We ran r2SCAN+D3(BJ)-ATM on a neutral Y interstitial in Y2BiO2 (I4/mmm) (25-atom cell, from the pure elements) (remark: doubtful: it includes the strain energy of another functional's geometry) and found that its energy of formation is 3.5 eV.
When a neutral vacancy on the nickel sublattice in B2 AlNi (Ni-rich case, periodic cell with 32 atoms) is calculated with DFT-PBE (remark: doubtful: it includes the strain energy of another functional's geometry), the energy of formation is 1.1 eV.
When a neutral Al vacancy (next to 4 Ag and 8 Al) in AlAg (P4/mmm) (24-atom cell, Ag-rich) is calculated with DFT-PBE (remark: doubtful), the energy of formation is 0.6 eV.
We ran SevenNet-0 (machine-learned potential) on a neutral vacancy on the cadmium sublattice in wurtzite CdTe (Te-rich case, periodic cell with 36 atoms) and found that its energy of formation is 0.5 eV.
We ran PET-OMat-S (machine-learned potential) on neutral interstitial tellurium in SnPb<sub>4</sub>Se<sub>4</sub>Te (Cm) (30 atoms per supercell, pure elements as reference) and found that its energy of formation is 1.9 eV.
We ran DFT (LDA) on a neutral oxygen interstitial defect in Cd<sub>3</sub>S<sub>2</sub>Te (P3m1) (-3% biaxial strain in the (0001) plane of the ordered structure, 24-atom supercell, referenced to the pure elements) and found that its energy of formation is 0.7 eV.
We ran DFT-r2SCAN on a neutral vacancy on the nitrogen sublattice (next to 3 In, 1 Sc and 2 Y) in In<sub>2</sub>Sc<sub>2</sub>YN<sub>5</sub> (C2/m) (30 atoms per supercell, pure elements as reference) (remark: doubtful) and found that its energy of formation is 3.1 eV.
When a neutral V-on-Ta antisite (14-fold site) in Ta3V (P2/m) (under -0.8% of biaxial strain in the (001) plane ({211} on the underlying cubic axes), 32-atom cell, Ta-rich) is calculated with BLYP (remark: doubtful: it includes the strain energy of another functional's geometry), the energy of formation is -0.8 eV.
When a neutral vacancy on the titanium sublattice (site 2 of 3) in AlInTi<sub>6</sub>C<sub>2</sub> (P4/mmm) (30 atoms per supercell, pure elements as reference) is calculated with DFT-PBEsol, the energy of formation is 3.2 eV.
When a neutral carbon interstitial defect in fcc Cu (27 atoms per supercell, pure elements as reference) is calculated with SevenNet-l3i5 (machine-learned potential), the energy of formation is 2.7 eV.
We ran MACE-MPA-0 (machine-learned potential) on a neutral nitrogen interstitial defect in L1₁-ordered CuPt (Cu-rich case, periodic cell with 32 atoms) and found that its energy of formation is 2.5 eV.
When a neutral antimony-on-gallium antisite (site 1 of 2) in Ga<sub>3</sub>InSb<sub>4</sub> (P-4m2) (32 atoms per supercell, pure elements as reference) is calculated with DFT-PBEsol, the energy of formation is 1.6 eV.